Computed values

Task: estimate the r2SCAN+U result for LiIn2CrF6 in Fm-3m.
Answer: average volume per atom 13.8 Å^3/atom

Q: What does r2SCAN+rVV10 give for CaUAs2 in R-3m?
A: The average volume per atom is 25.9 Å^3/atom.

Task: estimate the DFT (r2SCAN) result for Sc8CN3S4 in R-3m.
Answer: average volume per atom 14.5 Å^3/atom

Task: estimate the DFT (r2SCAN) result for CuNpTiS4 in Imma.
Answer: average volume per atom 20.7 Å^3/atom